First-principles data

hydrogen-passivated Ge(100)-2×1 surface with a single H on every dimer atom, N atom (in C9H17N2Zr; bonded to 2 C and Zr; one of 2 alike) of the adsorbed product of the step Ge-H* + ZrCp(NMe2)3 → Ge-Zr(C5H5)(NMe2)2* + HNMe2, adsorbate coverage of 0.78 per nm²
functional: r2SCAN ΔSCF on r2SCAN+rVV10 geometries
remark: its lab check passed, but had no case like this; the product may have lower forms
N 1s core ionization energy (relative to the vacuum level of the surface with no adsorbate, calibrated using one experimental peak): 402.70 eV

hydroxylated wurtzite ZnO(101̄0), with 3.0 terminal OH, 3.0 bridging OH and 3.0 H₂O per nm² of surface, N atom (in C9H24HfN3; bonded to 2 C and Hf; one of 3 alike) of the adsorbed product of the step O-H* + Hf(NEtMe)4 → O-Hf(NEtMe)3* + HNEtMe, adsorbate coverage of 0.75 per nm²
functional: HSE06 ΔSCF on r2SCAN+rVV10 geometries
remark: its lab check passed, but had no case like this; the product may have lower forms
N 1s core ionization energy (relative to the vacuum level of the surface with no adsorbate, calibrated using one experimental peak): 401.85 eV

hydroxylated (0001) surface of α-Al₂O₃ with a bridging OH density of 15.3 nm⁻², N atom (bonded to 2 C and In; accepting an H bond from O; one of 3 alike) of intact adsorbed In(NMe2)3, adsorbate coverage of 0.73 per nm²
functional: PBEsol ΔSCF on r2SCAN+rVV10 geometries
remark: its lab check passed, but had no case like this
N 1s core ionization energy (relative to the vacuum level of the surface with no adsorbate, calibrated using one experimental peak): 402.48 eV

amorphous HfO2 between TaN(001) electrodes with 4.8 more O per nm², added N atom (bonded to 2 Ta at 1.87 to 2.00 Å and 1 Hf at 2.12 Å; 1.6 Å into the amorphous HfO2 from the electrode's outer plane) at interstitial N (1.6 Å into the amorphous HfO2 from the electrode's outer plane) in a stack
functional: PBEsol ΔSCF on r2SCAN geometries
remark: atoms' shifts narrowly missed their lab check; one small model of the interface; the stack has a lower, rebuilt form; includes a wider rearrangement of the stack
N 1s BE (vs. E_F, calibrated to one measured line): 396.24 eV
N 1s core-level shift (CLS) referenced to the mean binding energy within the electrode in the absence of the defect: -2.06 eV
initial-state component of the N 1s binding-energy shift, referenced to the average peak position inside the electrode in the defect-free structure: -2.30 eV
ΔE_B(N 1s), final-state component, with zero at the mean line inside the electrode of the defect-free stack: 0.24 eV

clean (110) surface of tungsten, N atom (bonded to 2 C and Ti, and to W of the surface; one of 3 alike) of intact adsorbed Ti(NMe2)4, adsorbate coverage of 0.88 per nm²
functional: PBEsol ΔSCF on r2SCAN+rVV10 geometries
remark: its lab check passed, but had no case like this; at best metastable, as a reacted form is lower
N 1s binding energy (referenced to the Fermi level, calibrated to one measured line): 398.81 eV

amorphous HfO₂/amorphous SiO₂ stack sandwiched between TiN(001) electrodes with 1.7 additional oxygen atoms/nm², N atom (bonded to 6 Ti at 2.09 to 2.13 Å; 3.5 Å from the defect's centre; 2.1 Å into the electrode from the electrode's outer plane against the amorphous HfO2) at interstitial H (3.2 Å into the electrode from the electrode's outer plane against the amorphous HfO2) in a stack
functional: PBEsol ΔSCF on r2SCAN geometries
remark: atoms' shifts narrowly missed their lab check; one small model of the interface; the stack has a lower, rebuilt form
N 1s BE (vs. E_F, calibrated to one measured line): 397.46 eV
N 1s core-level shift (CLS) referenced to the mean binding energy within the electrode in the absence of the defect: 0.06 eV
initial-state component of the N 1s binding-energy shift, referenced to the average peak position inside the electrode in the defect-free structure: 0.02 eV
ΔE_B(N 1s), final-state component, with zero at the mean line inside the electrode of the defect-free stack: 0.04 eV

clean (100) surface of copper, N atom (in FN; bonded to F, and to 4 Cu of the surface) of reacted NF3 (split into FN (on Cu) and 2 × F (on Cu)), adsorbate coverage of 0.99 per nm²
functional: RPBE ΔSCF on r2SCAN+rVV10 geometries
remark: its lab check passed, but had no case like this; other products may be lower
N 1s binding energy (referenced to the Fermi level, calibrated to one measured line): 398.35 eV

clean C54-TiSi₂(001), N atom (bonded to 2 C and Si) of intact adsorbed SiH3(NiPr2), adsorbate coverage of 0.64 per nm²
functional: RPBE ΔSCF on r2SCAN+rVV10 geometries
remark: its lab check passed, but had no case like this; the thin slab distorts; the surface is metastable, as it has a lower form; a bond of the surface opens
N 1s binding energy (referenced to the Fermi level, calibrated to one measured line): 398.01 eV

hydrogen-passivated Si(100)-2×1 surface with a single H on every dimer atom, N atom (in C6H18N3V; bonded to 2 C and V; one of 3 alike) of the adsorbed product of the step Si-H* + V(NMe2)4 → Si-V(NMe2)3* + HNMe2, adsorbate coverage of 0.85 per nm²
functional: PBEsol ΔSCF on r2SCAN+rVV10 geometries
remark: its lab check passed, but had no case like this; the product may have lower forms
N 1s core ionization energy (relative to the vacuum level of the surface with no adsorbate, calibrated using one experimental peak): 402.83 eV

hydroxylated m-ZrO₂(1̄11) slab with 4.5 bridge-bonded OH per nm² of surface, N atom (in C4H13HfN2O; bonded to 2 C and Hf) of the adsorbed product of the step O-Hf(NMe2)3* + H2O → O-Hf(NMe2)2(OH)* + HNMe2 (earlier: Hf(NMe2)4 binds at O-H and loses NMe2 as HNMe2), adsorbate coverage of 0.75 per nm²
functional: r2SCAN ΔSCF on r2SCAN+rVV10 geometries
remark: its lab check passed, but had no case like this; the product may have lower forms
N 1s core ionization energy (relative to the vacuum level of the surface with no adsorbate, calibrated using one experimental peak): 402.37 eV

distorted cubic TaN(100) without adsorbates, surface N atom (bonded to 5 Ta, and to Mo of the adsorbate; 0.6 Å below the adsorbate-free surface's top heavy atom) beside reacted MoOCl4 (split into Cl4Mo (on N and Ta) and O (on Ta)), adsorbate coverage of 0.65 per nm²
functional: RPBE ΔSCF on r2SCAN+rVV10 geometries
remark: its lab check passed, but had no case like this; the thin slab distorts; the surface is metastable, as it has a lower form; the slab is probably too thin, so it may be 0.4 eV off; other products may be lower
N 1s binding energy (referenced to the Fermi level, calibrated to one measured line): 398.13 eV
N 1s chemical shift referenced to the substrate's own N 1s line: -0.32 eV

clean anatase-TiO₂(101) slab, N atom (bonded to N and C) of intact adsorbed benzotriazole, adsorbate coverage of 0.86 per nm²
functional: r2SCAN ΔSCF on r2SCAN+rVV10 geometries
remark: its lab check passed, but had no case like this
N 1s core ionization energy (relative to the vacuum level of the surface with no adsorbate, calibrated using one experimental peak): 405.00 eV

hydroxylated hexagonal La₂O₃(0001) (10.0 OH/nm²), N atom (in C6H17HfN2O; bonded to 2 C and Hf; accepting an H bond from O; one of 2 alike) of the adsorbed product of the step O-Hf(NEtMe)3* + H2O → O-Hf(NEtMe)2(OH)* + HNEtMe (earlier: Hf(NEtMe)4 binds at O-H and loses NEtMe as HNEtMe), adsorbate coverage of 0.83 per nm²
functional: r2SCAN ΔSCF on r2SCAN+rVV10 geometries
remark: its lab check passed, but had no case like this; one of several forms of this termination; the surface is metastable, as it has a lower form; the product may have lower forms; a little less sure, as it converged slowly
N 1s core ionization energy (relative to the vacuum level of the surface with no adsorbate, calibrated using one experimental peak): 400.95 eV

clean (0001) surface of ruthenium, N atom (bonded to H and 2 C, and to Ru of the surface) of intact adsorbed HNEt2, adsorbate coverage of 0.99 per nm²
functional: PBEsol ΔSCF on r2SCAN+rVV10 geometries
remark: its lab check passed, but had no case like this
N 1s binding energy (referenced to the Fermi level, calibrated to one measured line): 399.65 eV

β-Si₃N₄ (0001) facet functionalized with NH₂ at 6.0/nm² and NH at 6.0/nm², surface N atom (bonded to H and Si, and to Zr of the adsorbate; accepting an H bond from N; 0.1 Å above the adsorbate-free surface's top heavy atom) beside the adsorbed product of the step N-Zr(NEtMe)3* + NH3 → N-Zr(NH2)(NEtMe)2* + HNEtMe (earlier: Zr(NEtMe)4 binds at N-H and loses NEtMe as HNEtMe), adsorbate coverage of 0.67 per nm²
functional: HSE06 ΔSCF on r2SCAN+rVV10 geometries
remark: its lab check passed, but had no case like this; the product may have lower forms
N 1s core ionization energy (relative to the vacuum level of the surface with no adsorbate, calibrated using one experimental peak): 400.20 eV
N 1s chemical shift referenced to the substrate's own N 1s line: -0.24 eV

clean TiN(100), surface N atom (bonded to 5 Ti, and to Si of the adsorbate; 0.1 Å above the adsorbate-free surface's top heavy atom) beside the adsorbed product of the step SiCl3* → SiCl2* + Cl* (earlier: Si2Cl6 dissociates at its bond to SiCl3; SiCl3 = trichlorosilyl), adsorbate coverage of 0.86 per nm²
functional: RPBE ΔSCF on r2SCAN+rVV10 geometries
remark: its lab check passed, but had no case like this; the program warned about the relaxation's electronic state; the product may have lower forms
N 1s binding energy (referenced to the Fermi level, calibrated to one measured line): 397.27 eV
N 1s chemical shift referenced to the substrate's own N 1s line: 0.05 eV

bare Ir(111), N atom (in C4H12N2Ti; bonded to 2 C and Ti, and to Ir of the surface) of the adsorbed product of the step Ti(NMe2)3* → Ti(NMe2)2* + NMe2* (earlier: Ti(NMe2)4 dissociates at its bond to NMe2), coverage 0.98 per nm²
functional: PBEsol ΔSCF on r2SCAN+rVV10 geometries
remark: its lab check passed, but had no case like this; the product may have lower forms
N 1s binding energy (referenced to the Fermi level, calibrated to one measured line): 398.68 eV

AlN(10-10), with one NH2 on each top Al and one H on each top N, surface N atom (bonded to 2 H and Al, and to Mo of the adsorbate; 0.1 Å above the adsorbate-free surface's top heavy atom) beside intact adsorbed MoO2Cl2, coverage 1.08 per nm²
functional: PBEsol ΔSCF on r2SCAN+rVV10 geometries
remark: its lab check passed, but had no case like this
N 1s core ionization energy (relative to the vacuum level of the surface with no adsorbate, calibrated using one experimental peak): 402.17 eV
N 1s chemical shift referenced to the substrate's own N 1s line: 1.23 eV

bare Ta(110), N atom (in C2H6N; bonded to 2 C, and to 2 Ta of the surface) of the adsorbed product of the step Ti(NMe2)4 → Ti(NMe2)3* + NMe2*, coverage 0.81 per nm²
functional: r2SCAN ΔSCF on r2SCAN+rVV10 geometries
remark: its lab check passed, but had no case like this; the product may have lower forms
N 1s binding energy (referenced to the Fermi level, calibrated to one measured line): 398.58 eV

bare Pt(111), N atom (bonded to 2 C, and to Pt of the surface) of intact adsorbed pyridine, coverage 0.94 per nm²
functional: RPBE ΔSCF on r2SCAN+rVV10 geometries
remark: its lab check passed, but had no case like this
N 1s binding energy (referenced to the Fermi level, calibrated to one measured line): 397.91 eV

clean (110) surface of molybdenum, N atom (bonded to 2 C and Hf; one of 2 alike) of intact adsorbed HfCp(NMe2)3, adsorbate coverage of 0.89 per nm²
functional: r2SCAN ΔSCF on r2SCAN+rVV10 geometries
remark: its lab check passed, but had no case like this; partly dissociated, with a bond stretched by over 18%
N 1s binding energy (referenced to the Fermi level, calibrated to one measured line): 397.90 eV

(3NH₂ + NH₃)/GaN(0001) with one adsorbate on each top-layer Ga, surface N atom (bonded to 3 H and Ga; donating 2 H bonds to N, donating an H bond to O; 0.1 Å below the adsorbate-free surface's top heavy atom) beside reacted acetic acid (split into C2H3O2 (with no bond to the surface) and H (on N)), adsorbate coverage of 0.95 per nm²
functional: HSE06 ΔSCF on r2SCAN+rVV10 geometries
remark: its lab check passed, but had no case like this; the slab has an unscreened polarization field; the slab's own field lowers the top's lines by roughly 0.2 eV against the substrate's; other products may be lower
N 1s core ionization energy (relative to the vacuum level of the surface with no adsorbate, calibrated using one experimental peak): 403.47 eV
N 1s chemical shift referenced to the substrate's own N 1s line: 2.42 eV

sandwich of non-crystalline HfO₂ between TiN(001) slabs (oxygen content raised by 5.2 atoms per nm²), N atom (bonded to 5 Ti at 2.06 to 2.10 Å; 3.0 Å from the defect's centre; 4.3 Å into the electrode from the electrode's other outer plane) at an N vacancy (4.3 Å into the electrode from the electrode's outer plane) in a stack
functional: r2SCAN ΔSCF
remark: atoms' shifts narrowly missed their lab check; one small model of the interface; the stack has a lower, rebuilt form; includes a wider rearrangement of the stack
N 1s BE (vs. E_F, calibrated to one measured line): 396.65 eV
N 1s core-level shift (CLS) referenced to the mean binding energy within the electrode in the absence of the defect: -0.64 eV

α-cristobalite SiO₂ (101) with silanol number α_OH = 4.9 nm⁻² (single silanols), N atom (in a molecule with no bond to the surface; bonded to 2 H and C; accepting an H bond from O, donating an H bond to O) of intact adsorbed ethylenediamine, adsorbate coverage of 0.61 per nm²
functional: HSE06 ΔSCF on r2SCAN+rVV10 geometries
remark: its lab check passed, but had no case like this
N 1s core ionization energy (relative to the vacuum level of the surface with no adsorbate, calibrated using one experimental peak): 405.13 eV

Cl-terminated Si₀.₅Ge₀.₅(100)-(2×1) (one Cl per dimer atom), N atom (bonded to 2 C and Hf, and to Si of the surface) of intact adsorbed Hf(NMe2)4, adsorbate coverage of 0.82 per nm²
functional: r2SCAN ΔSCF on r2SCAN+rVV10 geometries
remark: its lab check passed, but had no case like this; one random arrangement of the alloy; at best metastable, as a reacted form is lower
N 1s core ionization energy (relative to the vacuum level of the surface with no adsorbate, calibrated using one experimental peak): 404.66 eV

clean MgO(100), N atom (bonded to 2 C and Si, and to Mg of the surface) of intact adsorbed SiH3(NMe2), adsorbate coverage of 0.71 per nm²
functional: r2SCAN ΔSCF on r2SCAN+rVV10 geometries
remark: its lab check passed, but had no case like this
N 1s core ionization energy (relative to the vacuum level of the surface with no adsorbate, calibrated using one experimental peak): 403.04 eV

OH-terminated amorphous InGaZnO₄ (6.9 OH nm⁻²), N atom (in C8H19N2OW; bonded to C and W, and to Ga of the surface) of the adsorbed product of the step O-W(NtBu)2(NMe2)* + H2O → O-W(NtBu)2(OH)* + HNMe2 (earlier: W(NtBu)2(NMe2)2 binds at O-H and loses NMe2 as HNMe2), adsorbate coverage of 0.86 per nm²
functional: HSE06 ΔSCF on r2SCAN+rVV10 geometries
remark: its lab check passed, but had no case like this; one small patch, and a learned potential made the glass; the surface is metastable, as it has a lower form; the product may have lower forms
N 1s core ionization energy (relative to the vacuum level of the surface with no adsorbate, calibrated using one experimental peak): 402.24 eV

OH-terminated amorphous HfO₂ (6.7 OH nm⁻²), N atom (bonded to 2 C and Si, and to Hf of the surface) of intact adsorbed SiH3(NMe2), adsorbate coverage of 0.84 per nm²
functional: r2SCAN ΔSCF on r2SCAN+rVV10 geometries
remark: its lab check passed, but had no case like this; one small patch, and a learned potential made the glass
N 1s core ionization energy (relative to the vacuum level of the surface with no adsorbate, calibrated using one experimental peak): 403.88 eV

amorphous Ta2O5 between TiN(001) electrodes with 5.2 more O per nm², N atom (bonded to 6 Ti at 2.08 to 2.30 Å; 2.9 Å from the defect's centre; 2.1 Å into the electrode from the electrode's outer plane) at an N vacancy (in the electrode's outer plane) in a stack
functional: r2SCAN ΔSCF
remark: atoms' shifts narrowly missed their lab check; one small model of the interface
N 1s BE (vs. E_F, calibrated to one measured line): 397.09 eV
N 1s core-level shift (CLS) referenced to the mean binding energy within the electrode in the absence of the defect: -0.17 eV

OH-terminated bixbyite In₂O₃(111) with a bridging OH density of 3.4 nm⁻², N atom (in C6H18N3Sn; bonded to 2 C and Sn, and to In of the surface; one of 2 alike) of the adsorbed product of the step O-H* + Sn(NMe2)4 → O-Sn(NMe2)3* + HNMe2, adsorbate coverage of 0.56 per nm²
functional: HSE06 ΔSCF on r2SCAN+rVV10 geometries
remark: its lab check passed, but had no case like this; the product may have lower forms
N 1s core ionization energy (relative to the vacuum level of the surface with no adsorbate, calibrated using one experimental peak): 403.23 eV

sandwich of non-crystalline Al₂O₃ between TiN(001) slabs (oxygen content raised by 5.2 atoms per nm²), N atom (bonded to 6 Ti at 2.11 to 2.27 Å; bonded to the added Ti; in the electrode's outer plane) at Ti on Al's site (2.2 Å into the amorphous Al2O3 from the electrode's outer plane) in a stack
functional: LAK ΔSCF on r2SCAN geometries
remark: atoms' shifts narrowly missed their lab check; one small model of the interface; the stack has a lower, rebuilt form
N 1s BE (vs. E_F, calibrated to one measured line): 396.61 eV
N 1s core-level shift (CLS) referenced to the mean binding energy within the electrode in the absence of the defect: -0.63 eV

bare Co(0001), N atom (in C6H18N3Ti; bonded to 2 C and Ti; one of 2 alike) of the adsorbed product of the step Ti(NMe2)4 → Ti(NMe2)3* + NMe2*, coverage 1.19 per nm²
functional: r2SCAN ΔSCF on r2SCAN+rVV10 geometries
remark: its lab check passed, but had no case like this; the product may have lower forms; the hole is probably overscreened in this small cell
N 1s binding energy (referenced to the Fermi level, calibrated to one measured line): 397.85 eV